Simulation summary

amorphous-phase InGaZnO₄, In atom (neighbours O at 2.02, 2.05, 2.12 and 2.22 Å; nearest metal Zn at 3.28 Å; 3.05 Å from the defect) at an O vacancy (charge +2; the missing O was bonded to 3 In and 1 Ga; nearest metals In at 2.1 Å, Ga at 2.3 Å, In at 2.5 Å, In at 3.0 Å and Ga at 3.3 Å)
functional: r²SCAN ΔSCF
remark: not checked against measurements; a learned potential made the glass; includes a lasting rearrangement of the glass; without the cell's charged background, about 0.2 eV higher per unit of positive charge
EB(In 3d) − ⟨EB(In 3d, defect-free film)⟩: 0.43 eV